Simulation summary

We ran MACE-MPA-0 (machine-learned potential) on Ag4Ge2TeS5 (Cm) and found that its formation energy is -0.20 eV per atom. When AlBiS2 (P2/c) is calculated with MS-B86bl, the formation energy is -0.72 eV per atom.